[r²SCAN+rVV10] polar orthorhombic (Pca21) ZrO2 with Nd on 6.25% of the cation sites and compensating vacancies on 1.56% of the O sites, stress-free, one quasi-random Zr30Nd2O63 cell: mean Born charge of neodymium = 4.18 e, mean Born charge of zirconium = 5.35 e, mean Born charge of oxygen = -2.68 e